Computed values

| Crystal | Case | Functional | Result |
|---|---|---|---|
| gaseous SeCl(NH2) | name: amidochloroselenium | ωB97X-D3(BJ) | Se–Cl interatomic distance 2.190 Å; Se–N interatomic distance 1.786 Å; θ_Cl-Se-N 104 deg |
| gaseous SeCl | name: selenium monochloride | ωB97X-D3(BJ) | Se–Cl interatomic distance 2.116 Å |
| gaseous SeCl(SMe)⁺ | doublet, cation of: chloro(methanethiolato)selenium | ωB97X-D3(BJ) | Se–Cl interatomic distance 2.089 Å; Se–S interatomic distance 2.114 Å; θ_Cl-Se-S 99 deg |
| gaseous SeCl(NEtMe) | name: chloro(ethylmethylamido)selenium | ωB97X-D3(BJ) | Se–Cl interatomic distance 2.208 Å; Se–N interatomic distance 1.780 Å; θ_Cl-Se-N 102 deg |